Computed values

1. ordered Mg0.25Hg0.75S in No. 215: r2SCAN meta-GGA hole eff. mass (directional harmonic avg.) 0.265 m_e, arithmetic mean of the Voigt and Reuss shear moduli 15.84 GPa, E_VRH 43.60 GPa, elastic constant C11 70.33 GPa, elastic constant C12 53.12 GPa